{"formula": "clean TiN(100) surface after uptake of 11.2 I atoms/nm²", "case": "removal of one surface atom as TiI3(g), 0.71 nm² cell", "xc": "r²SCAN+rVV10", "remark": "not checked against measurements; a rebuilt layer, which a real surface needn't reach; an upper bound", "removal energy at the easiest site found, with any ligands taken from the surface [eV]": 1.97}
{"formula": "4H-SiC(0001̄):H (1 ML H on the top C layer) after substitution of 12.2 H nm⁻² by Br", "case": "removal of one surface atom as CBr4(g), 0.98 nm² cell", "xc": "RPBE//r²SCAN+rVV10", "remark": "not checked against measurements; a rebuilt layer, which a real surface needn't reach; an upper bound; on the hexagonally stacked one of this polytype's two terraces", "removal energy at the easiest site found, with any ligands taken from the surface [eV]": -0.28}
{"formula": "Si(110) terminated with 1 ML H (one per top Si atom) and loaded with 3.2 HCl/nm²", "case": "removal of one surface atom as SiCl2(g), 1.25 nm² cell", "xc": "RPBE//r²SCAN+rVV10", "remark": "not checked against measurements; a rebuilt layer, which a real surface needn't reach; an upper bound", "removal energy at the easiest site found, with any ligands taken from the surface [eV]": 1.16}
{"formula": "diamond(111), with one H on each top C atom, after adsorbing 9.1 O per nm²", "case": "removal of one surface atom as CO(g), 0.88 nm² cell", "xc": "HSE06//r²SCAN+rVV10", "remark": "not checked against measurements; an upper bound", "removal energy at the easiest site found, with any ligands taken from the surface [eV]": 5.26}
{"formula": "SrO-terminated tetragonal SrTiO₃(001), initially clean, with 2.5 HF nm⁻² adsorbed", "case": "removal of one surface atom as SrF2(g), 1.21 nm² cell", "xc": "HSE06//r²SCAN+rVV10", "remark": "not checked against measurements; an upper bound", "removal energy at the easiest site found, with any ligands taken from the surface [eV]": 4.01}
{"formula": "Ge(100)-(2×1):H (one H on each dimer atom) with 4.7 H per nm² replaced by Br", "case": "removal of one surface atom as GeBr2(g), 1.28 nm² cell", "xc": "rev-vdW-DF2//r²SCAN+rVV10", "remark": "not checked against measurements; an upper bound", "removal energy at the easiest site found, with any ligands taken from the surface [eV]": 2.91}
{"formula": "initially bare Si₀.₅Ge₀.₅(100)-p(2×2) with buckled dimers after adsorption of 13.1 H per nm²", "case": "removal of one surface atom as SiH4(g), 1.23 nm² cell", "xc": "rev-vdW-DF2//r²SCAN+rVV10", "remark": "not checked against measurements; a rebuilt layer, which a real surface needn't reach; an upper bound; one random arrangement of the alloy", "removal energy at the easiest site found, with any ligands taken from the surface [eV]": 0.26}
{"formula": "initially bare ZrN(100), after replacing 9.5 N per nm² by 3 F each", "case": "removal of one surface atom as NF3(g), 0.84 nm² cell", "xc": "rev-vdW-DF2//r²SCAN+rVV10", "remark": "not checked against measurements; a rebuilt layer, which a real surface needn't reach; an upper bound; its electronic state is in doubt", "removal energy at the easiest site found, with any ligands taken from the surface [eV]": 17.11}